Calculated properties

Compound & Space group & Theory & Remark & Highest zone-center phonon frequency [cm⁻¹] \\
\hline
Ta2VCo2Cu & C2/m & r2SCAN meta-GGA & without LO-TO splitting & 367 \\
LiCuH & P4/mmm & DFT (PBEsol) & without LO-TO splitting & 625 \\